{"formula": "Zn(C6H5N3)2(H2O)4²⁺ (aq)", "case": "octahedral, singlet, ligand bound by 2 ring N, protonated at ring N ×2; ligand, in any protonation state: benzotriazole", "xc": "B3LYP-D4/C-PCM with 12 explicit outer waters", "remark": "a structure keeps a stray imaginary mode", "Zn–N(ligand ring) bond length (mean) [angstrom]": 2.139, "average Zn–OH₂ bond length [angstrom]": 2.171, "number of hydrogen bonds donated to outer-sphere water molecules": 9, "number of H-bonds accepted by the solute from the outer waters": 5}
{"formula": "a free-standing (011) film of 8 cation layers cut from polar orthorhombic (Pca21) HfO2", "case": "polar axis c, with 1 × (3 O replaced by 2 N) on each face per 37 Å² cell", "xc": "one-shot HSE06 on r2SCAN+rVV10 orbitals and geometries", "remark": "not checked against measurements; includes the effect of the field from its faces' net charge; the bare film is only metastable", "substitution energy relative to the bare film per 3 O replaced with 2 N, with NH3 as reactant and H2O as product (negative if favourable) [eV]": 3.615}
{"formula": "reaction Ru(cymene)(chd)* → Ru(chd)* + cymene* on Ru(0001) precovered with 5.0 O per nm²", "case": "1.59 nm² cell, chd: 1,3-cyclohexadiene, cymene: p-cymene", "xc": "RPBE//rev-vdW-DF2", "remark": "any barrier to entering the layer is left out; DFT didn't follow the whole path", "transition-state energy relative to the gas-phase reactant [eV]": 2.52}
{"formula": "ZrN", "sg": "No. 225", "case": "indium impurity atoms dissolved, element-rich limits at μi = μi(pure element) or where a vacancy formation energy reaches zero, other compounds neglected", "xc": "r²SCAN", "remark": "not checked against measurements", "activation energy for interstitial diffusion at equilibrium under Zr-rich conditions, referenced to the most stable site [eV]": 10.29, "activation energy for interstitial diffusion at equilibrium under N-rich conditions, referenced to the most stable site [eV]": 12.50}
{"formula": "reaction Ni(dmap)2* + H* → Ni(dmap)* + Hdmap* on Al-terminated Ni2Al3(10-11)", "case": "Hdmap: 1-dimethylamino-2-propanol, dmap: 1-dimethylamino-2-propoxide", "xc": "optB88-vdW//rev-vdW-DF2", "remark": "this method puts whole depositions too far uphill", "ΔE_rxn (species adsorbed separately) [eV]": 0.95}
{"formula": "aqueous cleavage of the Ga-O bond of Ga(OH)2(H2O)-OSn(OH)3 (a cluster model of an oxide of In, Ga, Zn or Sn, such as IGZO or ITO) by acid hydrolysis with H3O⁺", "case": "1 M etchant, +3 explicit H2O, hydrolytic cleavage", "xc": "r2SCAN-D4/SMD//B3LYP-D4", "remark": "this method missed its lab check; includes the metal's uptake of water; the metal may hold too few waters; forms with a further bridge, which can be much lower, were left out", "free-energy level of the transition state relative to the separated reactants, Ga-O bond scission with H transfer, 25 °C [kJ mol⁻¹]": -39.5, "ΔGPC relative to isolated reactants (T = 25 °C) [kJ mol⁻¹]": -70.2}
{"formula": "short-circuited TiN(111)/Al0.67Sc0.33N(0001)/TiN(111) capacitor with a wurtzite film and Ti-terminated electrodes", "case": "8 cation planes thick, ordered alloy with zigzag chains of the rarer cation, rock-salt TiN strained to fit the film, single domain, with In in place of all the outermost cations at its top interface, polarized away from the top interface", "xc": "LDA on r2SCAN+rVV10 geometries", "remark": "not checked against measurements; the electrode is strained by up to 5.6%; an interface reacted", "through-thickness electric field in the film (positive along P, negative against it) [MV/cm]": -1.3}
{"formula": "amorphous indium gallium oxide with an atomic In:Ga ratio of 1:5", "case": "In atom (bonded to 6 O; 3.42 Å from the defect) (the higher in coupling of 2 such) at interstitial H (charge -1; as H on metal; nearest metals Ga at 1.6 Å, Ga at 2.9 Å, In at 3.4 Å, In at 3.4 Å and Ga at 3.5 Å)", "xc": "LAK on r2SCAN geometries", "remark": "such values missed their lab check, which had only other elements; a learned potential made the glass; usually not the lowest form at this charge; the sign means little, as η is near 1", "QCC C_Q for In-115 [MHz]": -154}
{"formula": "gas-phase reaction Hf(N(CH3)2)4 + CH3OH → Hf(N(CH3)2)3(CH3O) + HN(CH3)2", "xc": "ωB97X-D3(BJ)", "entropy change from separated reactants to the transition state on the singlet potential energy surface at 298 K and 1 bar [J/(mol K)]": -179.1, "ΔE_ZPE (singlet TS minus separated reactants) [kJ mol⁻¹]": 1.3}
{"formula": "GaAs(110), with one OH on each top Ga and one H on each top As", "case": "band of the symmetric C-H stretch of CH3 bonded to Si (3 modes per cell) at the reacting site after the step O-H* + SiMe3(NMe2) → O-SiMe3* + HNMe2, 1.4 nm² cell", "xc": "rev-vdW-DF2", "remark": "not checked against measurements; the product may have lower forms", "IR intensity per cell with the field normal to the surface [km/mol]": 1.0}
{"formula": "gaseous Co(SiH3)", "case": "name: (silyl)cobalt", "xc": "G0W0@ωB97X-D3(BJ)//ωB97X-D3(BJ)", "remark": "not checked against measurements", "EB of occupied level 7 (numbered from the HOMO, degenerate levels grouped) [eV]": 10.7, "EB of occupied level 8 (numbered from the HOMO, degenerate levels grouped) [eV]": 11.8, "EB of occupied level 9 (numbered from the HOMO, degenerate levels grouped) [eV]": 11.8, "EB of occupied level 10 (numbered from the HOMO, degenerate levels grouped) [eV]": 17.0}
{"formula": "FeCl2(10-14)", "case": "reaction Fe* + en(g) → Fe(en)* (en = ethylenediamine) at a top Fe atom (originally bonded to 5 Cl), 1.50 nm² cell", "xc": "HSE06-D3(BJ)//r2SCAN+rVV10", "remark": "not checked against measurements", "ΔE_uptake of the ligand [eV]": -1.77}
{"formula": "one adsorbed niobium atom at a step with a triangular microfacet (B type) on the (111) surface of palladium", "xc": "transition-state theory on PBEsol", "remark": "the same calculation in r2SCAN+rVV10 missed its lab check on barriers; the adatom is metastable, as it's lower once it enters or rearranges the surface; the program warned about an electronic state; the prefactor is assumed, and may be tenfold off", "ledge-diffusion hop rate per path along the step bottom at 25 °C [s⁻¹]": 730000, "ledge-diffusion hop rate per path along the step bottom at 100 °C [s⁻¹]": 1.6e+07, "ledge-diffusion hop rate per path along the step bottom at 250 °C [s⁻¹]": 5.7e+08, "ledge-diffusion hop rate per path along the step bottom at 400 °C [s⁻¹]": 4.1e+09}
{"formula": "alpha-GaN", "case": "vacancy-P pair (V_N–P_N), charge +3, Cs symmetry, local vibrational mode: the highest of 3, in a phonon gap", "xc": "RPBE at r2SCAN's lattice", "remark": "its lab check passed, but had no case like this", "harmonic wavenumber [cm-1]": 502}
{"formula": "NiSi2", "sg": "No. 225", "case": "Ti diffusing by the vacancy mechanism, substitutional on the Ni site, paired with V_Ni", "xc": "r²SCAN", "QTAIM charge of Ti in the ground-state configuration [e]": 1.11, "Ti magnetic moment in the lowest-energy configuration [μB]": 0, "ΔV_rel (ground state) [Å^3]": 2.2, "closest Ti-Si contact in the lowest-energy structure [angstrom]": 2.43, "closest Ti-Ni contact in the lowest-energy structure [angstrom]": 2.78}
{"formula": "gas-phase ion-pair formation e⁻ + Hf(vinyl)(NMe2)3 → Hf(NMe2)3⁺ + C2H3⁻ + e⁻", "xc": "r2SCAN-D4//ωB97X-D3(BJ)", "remark": "not checked against measurements", "Eth (thermochemical, 0 K) [eV]": 8.42}